Computed values

Task: estimate the WC result for the (100) surface of LiAg3Cl4 [I-42m] (11.6 Å film) (remark: doubtful: it includes the strain energy of another functional's geometry).
Answer: E_surf 0.31 J/m^2

Task: estimate the vdW-DF3-opt2 result for orthorhombic TlCuHfS3(110) [Cmcm] (3.5 Å film).
Answer: valence band maximum below the vacuum level 4.67 eV

Q: What does r2SCAN give for tetragonal La5P4S [I4/mmm]?
A: The electronic density of states near the Fermi level (within about 0.2 eV) is 0.216 states/eV per atom.

Q: What does r²SCAN+D3(BJ)-ATM give for the neutral V_{Au} defect (next to 10 Au) in triclinic SrAu11Cu [P-1] (26-atom cell)?
A: The electronic density of states near the Fermi level (within about 0.4 eV) is 0.255 states/eV per atom.

Q: What does MS1 give for hexagonal FrCsMn2Br6 [P-6m2] (remark: not the ground state)?
A: The total magnetic moment per atom is 1.00 Bohr magnetons per atom.

Q: What does HSE06 give for the neutral V_{Se} defect (site 2 of 2) in monoclinic Pb3S2Se [Cm] (36-atom cell, from the pure elements) (remark: doubtful: it includes the strain energy of another functional's geometry)?
A: The energy of formation is 2.41 eV.

Q: What does MACE-MPA-0 (machine-learned potential) give for tetragonal K4Ca4As3P [I4mm]?
A: The S-wave velocity of the polycrystalline material is 2.090 km/s and the Debye temperature from elastic constants is 218.1 K.

Task: estimate the PBEsol result for tetragonal CoPt2Cu [P4/mmm].
Answer: second-order elastic constant C12 121.5 GPa, second-order elastic constant C13 190.7 GPa, second-order elastic constant C33 302.3 GPa, second-order elastic constant C44 126.1 GPa, maximum site-projected spin moment 1.970 Bohr magnetons and Poisson's ratio (Voigt–Reuss–Hill average) 0.311

Q: What does HSE06 give for the Se_{Ni} defect in 2H-barium nickelate [P63/mmc] (1 in 6) (remark: doubtful: it includes the strain energy of another functional's geometry)?
A: The ΔE_sub is -0.44 eV.

Q: What does r²SCAN+SOC give for orthorhombic VW3N4 [Pmm2]?
A: The electronic density of states near the Fermi level (within about 0.4 eV) is 0.510 states/eV per atom.

Task: estimate the PBEsol+D3(BJ) result for monoclinic B3PAsSb [Cm].
Answer: CBM effective mass 0.28 m_0

Q: What does optPBE-vdW give for the neutral V_{Zr} defect (next to 1 C and 2 O) in orthorhombic Zr4CO [Pnc2] (24-atom cell, from the pure elements) (remark: doubtful: it includes the strain energy of another functional's geometry)?
A: The energy of formation is 2.92 eV.

Task: estimate the r2SCAN result for the (10-10) surface of Ta2NbP3 [R32] (9.9 Å film) (remark: doubtful: the average over energy may be far from the value at the Fermi level itself, and can even change the other way).
Answer: electronic density of states near the Fermi level (within about 0.2 eV) 0.452 states/eV per atom

Task: estimate the r2SCAN result for the neutral V_{Ca} defect in trigonal Ca2Zn6Si3 [P31m] (33-atom cell).
Answer: electronic density of states near the Fermi level (within about 0.4 eV) 0.228 states/eV per atom

Task: estimate the HSE06 result for the (100) surface of Fe2ZnAl [I-4m2] (5.4 Å film) (remark: doubtful).
Answer: vacuum work function 4.22 eV

Q: What does PBEsol+DMFT give for hexagonal MnMoP2 [P63/mmc]?
A: The calculated bandgap is 0.00 eV.

Q: What does vdW-DF give for the neutral Li_{i} defect in orthorhombic Li3RhH4 [Cmcm] (48-atom cell, from the pure elements) (remark: doubtful: it includes the strain energy of another functional's geometry)?
A: The energy of formation is 0.16 eV.

Q: What does PBEsol give for the Se_{S} defect in tetragonal Ba2S [P4/nmm] (1 in 8)?
A: The electronic density of states near the Fermi level (within about 0.4 eV) is 0.839 states/eV per atom.

Task: estimate the PBEsol result for monoclinic Ca6Ti11SbO24 [Cm].
Answer: electronic density of states near the Fermi level (within about 0.4 eV) 0.406 states/eV per atom

Task: estimate the r2SCAN result for orthorhombic In4GaAlSb6 [Pmm2].
Answer: unit-cell parameter a 5.614 Å, length of lattice vector b 5.856 Å and c-axis lattice parameter 9.563 Å

Q: What does MS-PBEl give for monoclinic Mg2HfZrSb4 [P2/m]?
A: The electronic density of states near the Fermi level (within about 0.4 eV) is 0.327 states/eV per atom.

Q: What does PBEsol give for a (10-10) slab of Hf6ZnSn2 (about 13 Å thick (on the ordered crystal's own axes), with Sb for the outermost Sn)?
A: The nearest-neighbor distance averaged over all atoms is 2.801 Å, the distance between the outermost atomic planes is 11.25 Å and the first-neighbor distance from a substitutional site to the film's host atoms is 2.914 Å.

Q: What does mBEEF give for the P_{Te} defect (next to 6 Ca) in trigonal SrCa2Te3 [P-3m1] (16.7% P)?
A: The total spin magnetic moment of the cell is 1 Bohr magnetons.

Task: estimate the PBEsol result for cubic TiTaNbIr [F-43m].
Answer: electronic density of states near the Fermi level (within about 0.4 eV) 0.777 states/eV per atom